Computed values

compound	case	functional	remark	O K-edge absorption threshold (taken at a cross-section of 0.25 Mb) [eV]	intensity-weighted mean energy of the O K-edge absorption (528–548 eV) [eV]	O K-edge XAS peak position (1st of 3 peaks) [eV]	absorption peak position E_peak at the O K edge (peak 2 of 3) [eV]	O K-edge absorption peak energy (3rd of 3 peaks) [eV]
low-density non-crystalline InGaZnO4 (mass density 5.24 g/cm³)	O atom (neighbours Ga at 1.83 Å (which has 4 O), In at 2.08 Å (5 O), Zn at 2.18 Å (4 O), In at 2.36 Å (6 O)), defect-free, quenched sample 3, 1 eV broadening, energy scale calibrated to ZnO's measured peak	r2SCAN with a full core hole	such values missed their lab check; a learned potential made the glass	531.92	538.60	533.9	538.4	544.7